Task: estimate the r2SCAN+rVV10 with HSE06 band edges result for Dy2O3 (110) [Ia-3] deposited on Lu2WO6 (001) [P2/c] (remark: 4f levels left out).
Answer: barrier height for holes going from the film to the substrate 0.16 eV and barrier height for electrons going from the substrate to the film 0.91 eV

Q: What does r2SCAN+rVV10 with HSE06 band edges give for P42/mnm GeO2(100) on R-3m KNdTe2(10-11) (remark: 4f levels left out)?
A: The barrier height for holes going from the film to the substrate is -3.42 eV and the barrier height for electrons going from the substrate to the film is -1.26 eV.